First-principles data

crystal & case & theory & remark & lower principal strain of the bottom electrode to fit the film (positive if tensile) [%] & higher principal strain of the bottom electrode to fit the film (positive if tensile) [%] & lower principal strain of the top electrode to fit the film (positive if tensile) [%] & higher principal strain of the top electrode to fit the film (positive if tensile) [%] \\
\hline
tetragonal BaTiO₃ (001) (space group P4mm) grown on SrO-terminated SrRuO₃(001) and capped by SrO-terminated SrVO₃(001), in short circuit & 17 cation planes thick, ending in TiO2, cubic perovskite SrRuO3 and cubic perovskite SrVO3 strained to fit the film, abrupt single-domain model & r2SCAN+rVV10 & not checked against measurements & 1.2 & 1.2 & 3.8 & 3.8 \\